Crystal & Space group & Functional & Formation energy [eV per atom] \\
\hline
BiNbO4 & P-4m2 & DFT-PBEsol & -1.94 \\